Computed values

| Compound | Case | Method | Remark | Result |
|---|---|---|---|---|
| an isolated pair of neutral N and Pd atoms | lowest electronic state found, spin-unrestricted | scalar-relativistic CCSD(T) | unlike r2SCAN's | net number of unpaired spins at a separation of 1.1 Å 1; net number of unpaired spins at a separation of 1.2 Å 1 |
| isolated neutral B–P atom pair | lowest electronic state found, spin-unrestricted | scalar-relativistic CCSD(T) | unlike r2SCAN's | net number of unpaired spins at a separation of 0.07 Å 0.00 |
| isolated neutral Co–Rb atom pair | lowest electronic state found, spin-unrestricted | scalar-relativistic MP2 | unlike r2SCAN's | net number of unpaired spins at a separation of 0.5 Å 0.00; net number of unpaired spins at a separation of 1.8 Å 0.00 |
| isolated neutral Li–Sb atom pair | lowest electronic state found, spin-unrestricted | scalar-relativistic r2SCAN | - | net number of unpaired spins at a separation of 0.8 Å 0.00; net number of unpaired spins at a separation of 0.9 Å 0.00; net number of unpaired spins at a separation of 1 Å 0.00; net number of unpaired spins at a separation of 1.1 Å 0.00; net number of unpaired spins at a separation of 1.2 Å 0.00; net number of unpaired spins at a separation of 1.3 Å 0.00 |
| an isolated pair of neutral I and Ta atoms | lowest electronic state found, spin-unrestricted | scalar-relativistic r2SCAN | - | net number of unpaired spins at a separation of 1 Å 0.00; net number of unpaired spins at a separation of 1.1 Å 0.00; net number of unpaired spins at a separation of 1.2 Å 0.00; net number of unpaired spins at a separation of 1.3 Å 0.00; net number of unpaired spins at a separation of 1.4 Å 2; net number of unpaired spins at a separation of 2.2 Å 4 |
| isolated neutral Co–Xe atom pair | lowest electronic state found, spin-unrestricted | scalar-relativistic MP2 | unlike r2SCAN's | net number of unpaired spins at a separation of 2.2 Å 1 |
| an isolated pair of neutral Tc and Au atoms | lowest electronic state found, spin-unrestricted | scalar-relativistic LDA | unlike r2SCAN's | net number of unpaired spins at a separation of 0.8 Å 2; net number of unpaired spins at a separation of 1.5 Å 2; net number of unpaired spins at a separation of 2 Å 4 |
| an isolated pair of neutral Ga and Re atoms | lowest electronic state found, spin-unrestricted | scalar-relativistic CCSD(T) | unlike r2SCAN's | net number of unpaired spins at a separation of 1.2 Å 0.00 |